Crystal  Symmetry  Method  Result
orthorhombic Os2PrB2  Fddd  PBEsol, quasi-harmonic to first order  average linear thermal expansion coefficient at 300 K (PBEsol) 4.0 ppm/°C; DFT-PBEsol average linear TEC in the range 300–1000 K 4.9 ppm/°C; average Grüneisen parameter at 300 K (PBEsol) 1.07; a-axis thermal expansion coefficient at 300 K (PBEsol) -0.8 ppm/°C; αb (300 K, PBEsol) 7.7 ppm/°C; c-axis coefficient of thermal expansion αc at 300 K calculated with PBEsol 5.1 ppm/°C
trigonal Mg6ScCaB4  P3m1  r²SCAN, for the best-conducting or the mean polarisation  energy ħω_pl of the lowest plasma resonance (highest-conductivity or mean polarisation) 6.53 eV
LiRhBeAl  F-43m  linear response in PBEsol  total EPC strength 0.50
Hf2Re  I4/mmm  PBEsol  formation energy -0.2 eV atom⁻¹